GGA-PBE gives Al2InGaN4 (space group Pm) a mean In–neighbor distance (4 nearest neighbors) of 2.138 Å and a mean Al–neighbor distance (4 nearest neighbors) of 1.917 Å.

r²SCAN predicts that ordered In0.6Ga0.2Al0.2P0.4As0.6 (space group Cm, monoclinic) has a mean In–neighbor distance (4 nearest neighbors) of 2.596 Å and a mean Ga–neighbor distance (4 nearest neighbors) of 2.436 Å.

GGA-PBE predicts that ordered YInGa1.5Al0.5N4 (space group Pm, monoclinic) has a mean In–neighbor distance (4 nearest neighbors) of 2.180 Å and a mean Y–neighbor distance (4 nearest neighbors) of 2.206 Å.

GGA-PBE gives ordered Al0.125In0.875P0.75As0.25 (space group C2, monoclinic) a mean In–neighbor distance (4 nearest neighbors) of 2.603 Å and a mean Al–neighbor distance (4 nearest neighbors) of 2.417 Å.

r²SCAN predicts that AlIn2Ga3As6 (space group Cm, monoclinic) has a mean In–neighbor distance (4 nearest neighbors) of 2.592 Å and a mean Al–neighbor distance (4 nearest neighbors) of 2.480 Å.

GGA-PBE predicts that ordered In0.8Ga0.2As0.6Sb0.4 (space group Cm, monoclinic) has a mean In–neighbor distance (4 nearest neighbors) of 2.745 Å and a mean Ga–neighbor distance (4 nearest neighbors) of 2.638 Å.

GGA-PBE gives ScAlInN3 (space group Cc, monoclinic) a mean In–neighbor distance (4 nearest neighbors) of 2.184 Å and a mean Al–neighbor distance (4 nearest neighbors) of 1.929 Å.

r²SCAN gives Al3InBP5 (space group Cm, monoclinic) a mean In–neighbor distance (4 nearest neighbors) of 2.515 Å and a mean Al–neighbor distance (4 nearest neighbors) of 2.359 Å.